DFT results

Q: What does r2SCAN meta-GGA give for Ce₂Ti₂O₅Se₂ [No. 139]?
A: The heat of formation is -3.08 eV per atom.

Task: estimate the r2SCAN meta-GGA result for intermetallic Ba₂Au₃In₂ [No. 12].
Answer: resistivity × MFP, worst axis 69.6 ×10⁻¹⁶ Ω m²

Task: estimate the r²SCAN+rVV10 result for the cesium uranium neptunium selenide Cs₃UNp₂Se₆ [No. 12].
Answer: m*_DOS (electrons) 0.57 m_0, effective conduction band density of states (300 K) 1.1e+19 cm⁻³, separation between the lowest conduction band and the next one of the same spin 0.27 eV, energy separation to the opposite-spin conduction band minimum 0.39 eV, effective mass of holes 3.3 m_0 and hole density-of-states effective mass 5.0 m_0

Q: What does r2SCAN meta-GGA give for intermetallic CaScZn₂ [No. 123]?
A: The cell volume per atom is 21.1 Å3/atom.

Task: estimate the r²SCAN+rVV10 result for C₆H₂K₂N₂O₄ [No. 62].
Answer: energy above the ground-state hull 158 meV/atom, cohesive energy 5.42 eV per atom and crystallographic density Dx 2.16 g/cm³

Q: What does r²SCAN + spin-orbit coupling give for La₇PBr₁₂ [No. 148]?
A: The VB spin splitting is 0.00 meV, the VB spin-splitting coefficient α is 0.00 eV Å, the CB spin splitting is 0.00 meV and the CB spin-splitting coefficient α is 0.00 eV Å.

Q: What does r2SCAN meta-GGA give for LaSeS [No. 139]?
A: The La 5d contribution to N(EF) in states per eV per La atom is 0.095, the La 4f contribution to N(EF) in states per eV per La atom is 0.030, the Se 4p contribution to N(EF) in states per eV per Se atom is 0.33 and the S 3p contribution to N(EF) in states per eV per S atom is 0.013.

Q: What does HSE06 hybrid DFT give for Tl3Sm2TmSe6 [C2/m] (remark: 4f levels left out)?
A: The calculated Eg (direct) is 2.19 eV, the calculated E_gap with SO coupling is 1.62 eV and the calculated minimum direct band gap with spin-orbit coupling is 2.01 eV.

Q: What does r2SCAN meta-GGA give for SrGd2PdO5 [P4/mbm]?
A: The number of 5d electrons per gadolinium atom in filled states is 1.3, the centre of gravity of the occupied Gd 5d states with respect to the top of the valence band is -3.11 eV, the number of 4f electrons per gadolinium atom in filled states is 7.1, the centre of gravity of the occupied Gd 4f states with respect to the top of the valence band is -2.95 eV, the number of 4d electrons per palladium atom in filled states is 8.5 and the centre of gravity of the occupied Pd 4d states with respect to the top of the valence band is -2.43 eV.

Q: What does r²SCAN+rVV10 give for C18H11BF5NO [P-1]?
A: The average partial charge on carbon by Bader partitioning is 0.18 e, the average partial charge on hydrogen by Bader partitioning is 0.09 e, the average partial charge on boron by Bader partitioning is 2.45 e, the average partial charge on oxygen by Bader partitioning is -1.36 e, the average partial charge on nitrogen by Bader partitioning is -1.52 e and the average partial charge on fluorine by Bader partitioning is -0.75 e.

Q: What does HSE06 hybrid DFT give for YBi₂O₄F [No. 123]?
A: The calculated electronic band gap is 2.31 eV.

Q: What does r²SCAN+U give for Ba₄NiSbO₈ [No. 65]?
A: The net magnetization is 0.00 μB per atom.